Calculated properties

With HSE06@PBE, we obtain for ordered LiBr0.25Cl0.75 [Pm-3m] a calculated band-gap energy of 7.38 eV.
Experiment gives unstrained BP (F-43m) a band gap of 2.0 eV (298 K). With WC, we obtain for zinc-blende BP [F-43m] (+3% biaxial strain in the (001) plane, other dimensions held) a calculated band-gap energy of 0.82 eV.
With rev-vdW-DF2, we obtain for HfSiSe [P4/nmm] a calculated band-gap energy of 0.00 eV.
With PBE0@PBE, we obtain for MgGeO2 [R-3m] a calculated band-gap energy of 2.54 eV.
With HSE06@PBE, we obtain for Sr2ZnN2 (strontium zinc nitride) [I4/mmm] a calculated band-gap energy of 1.75 eV.
With HSEsol, we obtain for NaNCO [R3m] (+2.4% biaxial strain in the (0001) plane, other dimensions held) a calculated band-gap energy of 5.83 eV.
In experiments on GaN (F-43m), the band gap is 3.3 eV (cubic). With GW (G0W0@PBEsol), we obtain for zinc-blende GaN a calculated band-gap energy of 2.92 eV.
When unstrained BN (zincblende, F-43m) is measured, the band gap is 6.4 eV (300 K). With PBE0, we obtain for BN [F-43m] (-0.5% biaxial strain in the (001) plane) a calculated band-gap energy of 6.58 eV.
In experiments on unstrained BAs (zincblende, F-43m), the band gap is 1.82 eV. Calculations on c-BAs (-0.75% uniaxial strain along [110]) with GFN1-xTB (tight binding) yield a calculated band-gap energy of 1.17 eV.
Experimentally, unstrained GeTe (R3m) has an optical gap of 0.8 eV (crystalline, approximate absorption edge, probably Burstein-shifted above the true gap). Calculations on α-GeTe [R3m] (+3% biaxial strain in the (11-20) plane) with DFT-LDA yield a calculated band-gap energy of 0.21 eV.
Calculations on MgCd2Te3 (magnesium cadmium telluride) [I-4m2] with HSE06@PBE yield a calculated band-gap energy of 1.97 eV.
Experimentally, InP (cubic (-43m), F-43m) at ambient pressure has a band gap of 1.35 eV. With HSE06@PBE, we obtain for zinc-blende InP (at 2 GPa) a calculated band-gap energy of 1.52 eV.
Calculations on MgIn2GeN4 [I-4] with vdW-DF-cx yield a calculated band-gap energy of 0.81 eV.
Calculations on ordered GaP0.5Sb0.5 [P-4m2] with DFT (PBE) (remark: doubtful: the gap is so narrow that the bands may be crossed or inverted) yield a calculated band-gap energy of 0.14 eV.
Calculations on YAlN2 (yttrium aluminum nitride) [P3m1] (on the lattice of InAlN2) with HSE06@PBE yield a calculated band-gap energy of 3.01 eV.
With HSE06@PBE, we obtain for α-LiAlO2 a calculated band-gap energy of 8.29 eV.
In the lab, BeS (F-43m) at ambient pressure shows a band gap of 5.5 eV. Calculations on zinc-blende BeS [F-43m] (at 12 GPa) with GW (G0W0@PBE) yield a calculated band-gap energy of 4.15 eV.
Calculations on ZrSiC2 [R3m] (at 10 GPa) with DFT-LDA yield a calculated band-gap energy of 0.87 eV.
With DFT-LDA, we obtain for L12 Ni3Ge [Pm-3m] (+2.4% uniaxial strain along [111], other dimensions held) a calculated band-gap energy of 0.00 eV.
With DFT (PBEsol), we obtain for TaTiGe2Si2 [F222] (on the lattice of HfTiGe2Si2) a calculated band-gap energy of 0.00 eV.
Calculations on BAlSb2 [P-4m2] with vdW-DF-cx (remark: doubtful: so small a gap may close between the k-points) yield a calculated band-gap energy of 0.06 eV.
In experiments on GaSb (F-43m), the band gap is 0.73 eV (zinc blende, 300 K, direct). Calculations on zinc-blende GaSb [F-43m] with PBE0 yield a calculated band-gap energy of 1.64 eV.
With DFT (PBE), we obtain for intermetallic Ta2WIr [P4/mmm] a calculated band-gap energy of 0.00 eV.
Calculations on CaCd2As2 (calcium cadmium arsenide) [P-3m1] (on the lattice of CaCd2P2) with PBE0@PBE yield a calculated band-gap energy of 1.89 eV.